| formula | symmetry | case | functional | remark | result |
|---|---|---|---|---|---|
| HfPdCuGa | F-43m | - | DFT (PBEsol) | - | lowest optical phonon at the zone centre (negative if imaginary) 117.3 cm⁻¹; electron-phonon coupling constant λ 0.725; electrons' mean free path at 300 K 3.354 nm |
| In5As4Sb | I-4m2 | - | r2SCAN meta-GGA | - | lowest optical phonon at the zone centre (negative if imaginary) 37.96 cm⁻¹; mean lattice thermal conductivity at 300 K 12.92 W/(m K); lattice thermal conductivity across the c axis at 300 K 14.58 W/(m K); mean lattice thermal conductivity at 300 K with a single isotope of each element 12.95 W/(m K) |
| gallium orthoniobate (GaNbO4) | Cmcm | fixed LuNbO4 cell | DFT (PBEsol) | - | lowest optical phonon at the zone centre (negative if imaginary) -169.5 cm⁻¹; mean electronic relative permittivity 3.962; long-wavelength refractive index (mean over directions) 1.990 |
| Tl2PdHgCl6 | C2/m | - | DFT-LDA | - | lowest optical phonon at the zone centre (negative if imaginary) 35.47 cm⁻¹ |
| Ni2ZnGe | P4/mmm | - | HSE06 hybrid DFT | - | lowest optical phonon at the zone centre (negative if imaginary) 89.06 cm⁻¹ |
| Mn2OsSi | Pmmm | +1.2% isotropic strain within the (100) plane | r2SCAN meta-GGA | doubtful | lowest optical phonon at the zone centre (negative if imaginary) 134.6 cm⁻¹ |
| Sr2PtCu | R3m | - | DFT (PBEsol) | - | lowest optical phonon at the zone centre (negative if imaginary) 79.27 cm⁻¹ |
| TaTiCN | P-6m2 | - | SevenNet-0 (machine-learned potential) | - | lowest optical phonon at the zone centre (negative if imaginary) 54.17 cm⁻¹ |